First-principles data

formula & space group & case & method & work function [eV] \\
\hline
SnAgNi2 & - & (100) film, ~9 Å slab cut parallel to {0001} of the hexagonal parent structure, with Bi occupying the outermost Sn sites & r2SCAN & 4.3 \\
(100)-oriented tetragonal BiAg2BaAs surface & P4/nmm, tetragonal & slab thickness = 7.0 Å & HSE06 & 4.3 \\